Q: What does DFT (r2SCAN) give for Pb_{Si} in quartz (SiO2) (P3221, #154)?
A: The nearest-neighbour distance d_NN of Pb (neighbour: O), charge +1 is 1.96 angstrom, the Δr(Pb) from the lattice site, q = +1 is 0.69 angstrom, the nearest-neighbour distance d_NN of Pb (neighbour: O), charge 0 is 2.00 angstrom, the Δr(Pb) from the lattice site, q = 0 is 0.15 angstrom, the nearest-neighbour distance d_NN of Pb (neighbour: O), charge -1 is 2.14 angstrom and the Δr(Pb) from the lattice site, q = -1 is 0.25 angstrom.

Q: What does DFT (r2SCAN) give for Pb on Zr's site in ZrO2 (Pca21) (remark: this charge state isn't settled)?
A: The nearest-neighbour distance d_NN of Pb (neighbour: O), charge +2 is 2.06 angstrom and the Δr(Pb) from the lattice site, q = +2 is 0.13 angstrom.

Task: estimate the hybrid DFT (HSE06) result for Pb_{Ti} in rutile TiO2 (P42/mnm, #136) (remark: this charge state isn't settled).
Answer: nearest-neighbour distance d_NN of Pb (neighbour: O), charge +2 2.08 angstrom, Δr(Pb) from the lattice site, q = +2 0.10 angstrom, nearest-neighbour distance d_NN of Pb (neighbour: O), charge 0 2.10 angstrom, Δr(Pb) from the lattice site, q = 0 0.00 angstrom, nearest-neighbour distance d_NN of Pb (neighbour: O), charge -2 2.25 angstrom and Δr(Pb) from the lattice site, q = -2 0.00 angstrom